## CMo2NRuW (C2, no. 5)
optB88-vdW results
remark: doubtful: it includes the strain energy of another functional's geometry
energy of mixing from Mo3RuCN and W3RuCN in the Imm2 structure: 17.52 meV/atom

## CMoNRuW2 (Imm2, no. 44)
LDA results
remark: doubtful: it includes the strain energy of another functional's geometry
energy of mixing from Mo3RuCN and W3RuCN in the Imm2 structure: -7.935 meV/atom